Computed values

CdBeSSe (P3m1) by PBEsol (remark: without LO-TO splitting) => highest-frequency Γ mode without LO–TO splitting 514 cm⁻¹
ZrVC2 (P4/mmm, #123) by PBEsol => volume per atom 11 Å³/atom
LaRu2Si2 (Fmmm, #69) by PBEsol => a 5.938 Å, lattice parameter b 5.941 Å, lattice constant c 9.835 Å, mass density 7.604 g/cc, average nearest-neighbor distance 2.545 Å, average nearest-neighbor distance around La (CN = 18) 3.284 Å
ordered CdS0.5Se0.5 (P-4m2, #115) by GLLB-SC => calculated direct band gap 1.815 eV
CdCSe3 (R-3c, #167) by PBEsol (remark: doubtful: the gap is so narrow that the bands may be inverted) => average electron effective mass 0.26 m_0
HfTiN2 (R3m) by PBEsol => E_form -1.5 eV/atom
MgGa2GeN4 (I-4, #82) by r²SCAN => harmonic mean of the directional hole effective masses 0.526 m_0
tricesium bismuthide (Fm-3m, #225) by PBE => calculated direct band gap 0.519 eV